[ωB97M-V/SMD//B3LYP-D4] HF2⁻(aq) with NH4⁺(aq) cleaving the Si-Si bond of SiH-Si at a corner of a ten-atom silicon cluster capped with H modelling a (111) surface, 3 further explicit waters, etchant at 1 mol/L, its parts already together, associative path (remark: this method missed its lab check; no saddle was found, so a constrained structure stands in for it): electronic energy of TS2 (Si–Si bond cleavage) relative to separated reactants = 66.2 kJ mol⁻¹
[ωB97M-V/SMD//B3LYP-D4] aqueous cleavage of the Ge-O bond of Ge(GeH3)3-OGeH3 (a cluster model of germanium's native oxide) by HF with H3O⁺, 3 further explicit waters, etchant at 1 mol/L, its parts already together, associative path (remark: this method missed its lab check; no saddle was found, so a constrained structure stands in for it): ΔE(TS2, Ge–O cleavage) relative to separated reactants = -65.2 kJ mol⁻¹
[ωB97M-V/SMD//B3LYP-D4] aqueous cleavage of the Hf-N bond of Hf(NH2)3-NHHf(NH2)3 (a cluster model of a nitrogen-rich nitride of Hf) by HF2⁻, 3 further explicit waters, etchant at 1 mol/L, a path on which the metal first binds the new group (remark: this method missed its lab check; includes the metal's uptake of water; the metal may hold too few waters; forms with a further bridge, which can be much lower, were left out): ΔE_elec of the H-transfer transition state TS2 vs. separated reactants = -500.6 kJ mol⁻¹, electronic energy of TS3 (Hf–F bond formation) relative to separated reactants = -498.2 kJ mol⁻¹
[ωB97M-V/SMD//B3LYP-D4] oxalic acid cleavage of the Hf-O bond in Hf(OH)3-OHf(OH)3, a cluster model of HfO2, in aqueous solution, 3 further explicit waters, etchant at 1 mol/L, a path on which the metal first binds the new group (remark: this method missed its lab check; includes the metal's uptake of water; the metal may hold too few waters; forms with a further bridge, which can be much lower, were left out): ΔE_el(TS2, Hf–O formation) vs. separated reactants = -207.8 kJ mol⁻¹, relative electronic energy of TS3 (Hf-O scission, separated reactants set to zero) = -216.2 kJ mol⁻¹
[ωB97M-V/SMD//B3LYP-D4] B-O bond-breaking step in the acid hydrolysis of borosilicate glass by aqueous H3O⁺ (cluster model B(OH)2-OSi(OH)3), 2 further explicit waters, etchant at 1 mol/L, associative path (remark: this method missed its lab check; a structure keeps a stray imaginary mode; probably too high, as the hydronium must stay beside the bond): ΔE_elec of the H-transfer transition state TS2 vs. separated reactants = 11.1 kJ mol⁻¹
[ωB97M-V/SMD//B3LYP-D4] the aqueous cleavage of the Y-O bond of YCl2(H2O)-OY(OH)2(H2O) (a cluster model of Y2O3) by F⁻, 3 further explicit waters, etchant at 1 mol/L, a path on which the metal first binds the new group (remark: this method missed its lab check; includes the metal's uptake of water; the metal may hold too few waters; forms with a further bridge, which can be much lower, were left out): electronic energy ΔE_el of the second TS (H transfer with rupture of the Y–O bond) referenced to the infinitely separated reactants = -136.2 kJ mol⁻¹, ΔE_el(separated reactants → product complex) = -161.0 kJ mol⁻¹
[ωB97M-V/SMD//B3LYP-D4] aqueous scission of the Ge-Ge bond in Ge(OH)-Ge by HF2⁻ at the corner of a 10-atom germanium cage terminated with H, a cluster model of Ge (111), 3 further explicit waters, etchant at 1 mol/L, associative path (remark: this method missed its lab check; no saddle was found, so a constrained structure stands in for it): electronic energy of the second transition state relative to the separated reactants, Ge-Ge breaks and H transfer = 53.5 kJ mol⁻¹